GGA-PBE predicts that FeMnS2O8 (space group C2/m, monoclinic) has a mean nearest-neighbour (NN) distance of manganese for a coordination number of 6 of 2.213 Å and a mean nearest-neighbour (NN) distance of iron for a coordination number of 6 of 2.156 Å. r2SCAN meta-GGA gives AlVMnB2 (space group C2/m, monoclinic) a mean nearest-neighbour (NN) distance of manganese for a coordination number of 6 of 2.171 Å and a mean nearest-neighbour (NN) distance of vanadium for a coordination number of 6 of 2.183 Å.